Within MACE-MPA-0 (machine-learned potential), Al3P2Sb (space group Imm2) is found to have a Hill-averaged shear modulus G_H of 37.76 GPa, a Young's modulus E in the Hill approximation of 97.86 GPa, a polycrystalline Poisson's ratio ν (Hill average) of 0.296, a H_V (empirical estimate) of 5.702 GPa, an aggregate compressional wave velocity V_P of 6.434 km s⁻¹ and a speed of sound (shear waves, polycrystal) of 3.465 km s⁻¹.